Computed values

Formula, Symmetry, System, Functional, Remark, Result
Fe6GaSb, P-6m2, spin polarization neglected, DFT (LDA), -, density of states N(E) averaged over approximately E_F ± 0.2 eV 2.619 states/eV per atom
MgRh2Al, Fm-3m, -, DFT-r2SCAN, -, density of states N(E) averaged over approximately E_F ± 0.2 eV 0.263 states/eV per atom; avg. Fermi velocity v_F 8.826 10⁵ m/s
VPtNi, Imm2, -, DFT-PBE, -, density of states N(E) averaged over approximately E_F ± 0.2 eV 0.841 states/eV per atom; avg. Fermi velocity v_F 3.464 10⁵ m/s
AuHf, Pm-3m, at the lattice parameters of HfCu, DFT-r2SCAN, -, density of states N(E) averaged over approximately E_F ± 0.2 eV 0.980 states/eV per atom; avg. Fermi velocity v_F 4.961 10⁵ m/s
NbSiC2, R3m, -, DFT-PBEsol, -, density of states N(E) averaged over approximately E_F ± 0.2 eV 0.458 states/eV per atom; avg. Fermi velocity v_F 3.422 10⁵ m/s
Cd2SeTe, R-3m, -, DFT-PBE, -, density of states N(E) averaged over approximately E_F ± 0.2 eV 0.314 states/eV per atom; avg. Fermi velocity v_F 4.453 10⁵ m/s
rock-salt indium nitride, -, -, optB88-vdW, doubtful, density of states N(E) averaged over approximately E_F ± 0.2 eV 0.020 states/eV per atom
O6SeW, -, nanosheet, DFT-PBEsol, -, density of states N(E) averaged over approximately E_F ± 0.2 eV 0.246 states/eV per atom
Fe4ScY, F-43m, "(001) biaxial strain, ε = -1%", DFT-PBEsol, -, density of states N(E) averaged over approximately E_F ± 0.2 eV 0.800 states/eV per atom; spin polarisation near the Fermi level 10.92 %; maximum local spin moment 1.608 μ_B; strain energy E_s 1.686 meV per atom; direction-averaged in-plane stress σ_ip (positive for tension) -1.994 GPa
HfZrTi2Si4, Pm, -, DFT-PBEsol, -, density of states N(E) averaged over approximately E_F ± 0.2 eV 0.297 states/eV per atom
CCaNa4S, P-6m2, strained +1.5% in shear between [11-20] and [0001], WC, doubtful, density of states N(E) averaged over approximately E_F ± 0.2 eV 0.124 states/eV per atom
NiAs-type titanium arsenide, -, "(0001) biaxial strain, ε = +0.8%", DFT-r2SCAN, -, density of states N(E) averaged over approximately E_F ± 0.2 eV 0.748 states/eV per atom; avg. Fermi velocity v_F 3.122 10⁵ m/s; strain energy E_s 1.159 meV per atom; direction-averaged in-plane stress σ_ip (positive for tension) 1.217 GPa